Compound, Symmetry, Case, Functional, Remark, Result
BiTlPo2, R-3m, -, HSE06, -, calculated band gap E_g 0.1 eV
Ga2Pt2YLa, P-3m1, -, r2SCAN, -, "CIELAB lightness 73; CIELAB a* 6; b* 9; CIE 1976 a,b chroma 11"
Pt7CaSr2Si2, R-3m, -, r2SCAN, -, ⟨V_Bader⟩(Sr) 17.5 Å^3; ⟨V_Bader⟩(Ca) 13.1 Å^3; ⟨V_Bader⟩(Pt) 22.7 Å^3; ⟨V_Bader⟩(Si) 8.7 Å^3
bismuth tantalate, I41/a, -, r2SCAN, -, ⟨V_Bader⟩(Bi) 16.1 Å^3; ⟨V_Bader⟩(Ta) 10.2 Å^3; ⟨V_Bader⟩(O) 13.5 Å^3
Al2Sr2Si3, C2/m, -, r2SCAN, -, shear modulus 33.2 GPa; elastic modulus (E) 82.7 GPa; Poisson's ratio σ 0.24; mass density 3.03 g/cm^3; bulk modulus of elasticity 53.7 GPa; A^U 0.40
Zn3ZrHf, Cmcm, -, r2SCAN, -, "plasma frequency ω_p 3.67 eV; root-mean-square Fermi velocity 3.58 ×10⁵ m/s; ρλ 14.0 ×10⁻¹⁶ Ω m²; lowest Drude plasma frequency 2.32 eV; ω_p,max 4.66 eV; figure of merit ρλ along the optimal transport axis 9.74 ×10⁻¹⁶ Ω m²"
YSrTe2, R-3m, -, r2SCAN+rVV10, -, interband ε_2 at 0.5 eV 0.68; interband ε_2 at 0.75 eV 0.87; interband ε_2 at 1 eV 7.7; interband ε_2 at 1.25 eV 2.8; interband ε_2 at 1.5 eV 1.9; interband ε_2 at 2 eV 1.5
NiGeF6, P-31c, -, r2SCAN+U, -, mean atomic spin moment of nickel including its induced spin density 2 Bohr magnetons
K2Zn2Si8O19, C2, -, r2SCAN, -, mean atomic volume 13 Å^3/atom
Rb3KAu2Sb2, Pm, -, r2SCAN+rVV10, -, mean atomic volume 36 Å^3/atom
FeMnYO5, Pbam, -, r2SCAN+U, -, N_v at 300 K 2.6e+19 cm⁻³; VB1–VB2 splitting in the spin channel of the VBM 0.15 eV; energy offset to the valence-band maximum of the other spin channel 0.81 eV
Fe3MnMo2, P63/mmc, -, r2SCAN, -, unsigned quadrupole coupling constant (QCC) of Mn 5.79 MHz; maximum manganese nuclear quadrupole resonance (NQR) frequency 1.74 MHz; electric field gradient V_zz at Fe -4.19 ×10²¹ V/m²; Fe-site field-gradient asymmetry parameter 0.17
Na3Mg2UTe6, C2/m, -, r2SCAN+rVV10, -, E_f -1.0 eV per atom
RuK2Br4Cl2, C2/m, -, r2SCAN+rVV10, -, net magnetization 0.0 μB/atom
As3Cl11, Cm, -, HSE06, -, calculated band gap E_g 3.8 eV
CsFeCl3·2H2O, Pcca, -, r2SCAN+U, -, electric field gradient V_zz at Cs -4.77 ×10²¹ V/m²; Cs-site field-gradient asymmetry parameter 0.09; unsigned quadrupole coupling constant (QCC) of Cs 0.396 MHz; maximum cesium nuclear quadrupole resonance (NQR) frequency 0.085 MHz; electric field gradient V_zz at Fe 20.1 ×10²¹ V/m²; Fe-site field-gradient asymmetry parameter 0.17
Zn3Pd2Hf, P4mm, -, r2SCAN, -, net magnetization 0.1 μB/atom
Ag3Gd2CsSe5, Cmcm, -, r2SCAN+rVV10, -, Ag–Se nearest-neighbor distance 2.61 Å; Gd–Se nearest-neighbor distance 2.87 Å; Cs–Se nearest-neighbor distance 3.57 Å
Tl2K3CsBr6, C2/m, -, r2SCAN+rVV10, -, ⟨q_Bader⟩(Cs) 0.82 e; ⟨q_Bader⟩(K) 0.84 e; ⟨q_Bader⟩(Tl) 0.68 e; ⟨q_Bader⟩(Br) -0.78 e
ZrAuZnSn, Pmmm, -, r2SCAN, -, interband ε_2 at 0.5 eV 27; interband ε_2 at 0.75 eV 24; interband ε_2 at 1 eV 22; interband ε_2 at 1.25 eV 18; interband ε_2 at 1.5 eV 18; interband ε_2 at 2 eV 21
Fe8ZrMg3, R3m, -, r2SCAN, -, net magnetization 1.5 μB/atom
Ta3Ru, Cmcm, 99Ru Mössbauer spectrum, r2SCAN, -, Ru isomer shift relative to Ru metal 0.02 mm/s; Ru quadrupole coupling constant -0.35 mm/s; electric field gradient V_zz at Ru -4.51 ×10²¹ V/m²; Ru-site field-gradient asymmetry parameter 0.08
L21 InAg2Nd, -, -, r2SCAN, "metallic, and in good metals electrons carry most of the heat", electronic thermal conductivity from the Wiedemann–Franz law at 300 K 26 W/mK; Pugh's ductility index (B/G) 3.21; v_l 3.55 km/s; transverse sound velocity 1.67 km/s; Debye sound velocity v_D 1.88 km/s; T_Debye 199 K; amorphous limit of the lattice thermal conductivity 0.48 W/mK
ZnSc2YO, P4/mmm, -, r2SCAN, -, unscreened Drude ħω_p 3.00 eV; lowest volume plasmon energy E_p 9.16 eV; absorptance averaged over the solar spectrum in the opaque limit 49 %; visible light transmission (VLT) through a 10 nm film 24 %; spectral width of the indefinite-permittivity range 0.00 eV; mean imaginary part of the interband dielectric function from 800 to 2500 nm 17
Ga3RbCs, I4/mmm, -, r2SCAN, -, closest Ga–Ga contact distance 2.55 Å; closest Rb–Rb contact distance 3.45 Å; Cs–Ga nearest-neighbor distance 3.68 Å
NdS2H2Cl, P21/m, -, r2SCAN, -, n-type DOS effective mass 0.71 m0; N_C (300 K) 1.5e+19 cm⁻³; ΔE to next CB 0.40 eV; hole effective mass m_h* 1.1 m0; valence-band density-of-states effective mass 1.2 m0; N_v at 300 K 3.3e+19 cm⁻³
Y3ScSb2, Immm, -, r2SCAN+rVV10, -, "normalized volume derivative of the magnetic moment, (V/M)(dM/dV) 1.52; bulk modulus of elasticity 66.3 GPa"
Zr2Cu2GeSiP2, P-4m2, -, r2SCAN, -, real dielectric function ε_1(633 nm) 8.0; ε_2 at 633 nm 20
C12H8Br2N4Ni, Fdd2, -, r2SCAN+rVV10, -, 3d-projected electron count per Ni site in the occupied bands 8.4; normalized first moment of the occupied Ni 3d projected density of states about the VBM -1.93 eV; 2p-projected electron count per C site in the occupied bands 2.6; normalized first moment of the occupied C 2p projected density of states about the VBM -5.75 eV; 2p-projected electron count per N site in the occupied bands 3.4; normalized first moment of the occupied N 2p projected density of states about the VBM -4.37 eV
Cu2YbLiP2, P-3m1, -, r2SCAN, -, orbital-resolved DOS at E_F for Yb 5d (eV⁻¹ per Yb atom) 0.18; orbital-resolved DOS at E_F for Yb 4f (eV⁻¹ per Yb atom) 2.85; orbital-resolved DOS at E_F for Cu 3d (eV⁻¹ per Cu atom) 0.14; orbital-resolved DOS at E_F for P 3p (eV⁻¹ per P atom) 0.34
MoCrNiRu, Pmmm, -, r2SCAN, -, intensity reflection coefficient at 450 nm 66 %; intensity reflection coefficient at 550 nm 66 %; intensity reflection coefficient at 633 nm 67 %; intensity reflection coefficient at 650 nm 67 %
C3H5ClN4O4, P21/c, -, HSE06, -, calculated smallest direct gap 3.26 eV; calculated E_g (with SOC) 3.26 eV